Calculated properties

At the HISS level, an O vacancy near the interface of SiO2 on 4H-SiC(1-100) (1.3 Å into the amorphous SiO2 from interface 1, at a site bonded to 2 Si) (remark: one site in one model; a metastable level in HSE06; its rebonding leaves an atom further out short of a bond; not converged with the cell's size; the same calculation in HSE06 missed its lab check) shows a +2/+1 CTL referenced to the 4H-SiC VBM of 0.94 eV.